Compound, Symmetry, System, Method, Remark, Axial ¹⁸⁷Re hyperfine coupling b (A∥ = a + 2b) [MHz]
α-Al2O3, R-3c, "Re on Al's site, charge +1, spin 3/2, about C3 symmetry, nucleus: Re with 6 O at 1.98 to 2.02 Å, part of the defect and with the most spin", HSE06, "transition-metal guests' couplings missed their lab check; the orbital term is left out, and may be large", 4.19
rutile SnO2, P42/mnm, "Re on Sn's site, charge +2, spin 1/2, about D2h symmetry, nucleus: Re with 6 O at 1.89 to 1.94 Å, part of the defect and with the most spin", PBEsol on HSE06 geometries, "transition-metal guests' couplings missed their lab check; the orbital term is left out, and may be large", -213